Calculated properties

- otherwise H-covered Si(111), band of the Si-H stretch of SiH bonded to three Si (2 modes per cell) at the reacting site before the step SiH2Cl2(g) → SiHCl2* + H* (at two neighbouring top atoms (bare Si and bare Si)), 1.2 nm² cell: rev-vdW-DF2 ⟨d⟩ of the stretching bonds 1.508 Å
- interstitial H near the interface of amorphous HfO2 on amorphous InGaZn4O7, 5.8 Å into the amorphous InGaZn4O7 from interface 1, bonded to 1 O at charge +1, bonded to 1 In at charge -1: HSE (remark: one site in one model; one charge is only metastable; the glass itself may hold the carrier; this method missed its lab check; includes rebonding) mass-weighted atomic displacement on charge capture or emission, ΔQ (+1/-1) 9.3 amu^½ Å
- amorphous oxide of Ga and Zn in the atomic ratio 1:5, Zn atom (bonded to 4 O; 3.16 Å from the defect) at interstitial H (charge -1; as H on metal; nearest metals Zn at 1.6 Å, Zn at 2.7 Å, Zn at 2.8 Å, Zn at 3.0 Å and Zn at 3.2 Å): LAK on r2SCAN geometries (remark: such values missed their lab check; a learned potential made the glass; usually not the lowest form at this charge; includes a lasting rearrangement of the glass) zinc-67 quadrupolar coupling C_Q -21.2 MHz
- AlN (101̄0) face with all top aluminum sites singly occupied by OH and all top nitrogen sites singly occupied by hydrogen, surface O atom (bonded to H and Al, and to Hf of the adsorbate; donating an H bond to O; level with the adsorbate-free surface's top heavy atom; one of 2 alike) beside intact adsorbed HfCl4, adsorbate coverage of 1.08 per nm²: PBEsol ΔSCF on r2SCAN+rVV10 geometries (remark: its lab check passed, but had no case like this; the surface is metastable, as it has a lower form) BE(O 1s) relative to E_vac of the surface prior to adsorption (single-line experimental calibration) 536.94 eV